Calculated properties

* Si2Cl6 on clean Co(0001), 1.19 intact molecules per nm²: r²SCAN+rVV10 (remark: at best metastable, as a reacted form is lower in r2SCAN+rVV10) closest-contact distance between adsorbate Cl and surface Co atoms not bonded to each other 3.18 Å, largest change in Si-Si bond length on adsorption 0.036 Å, largest Si-Cl bond length change, adsorbed minus free molecule 0.007 Å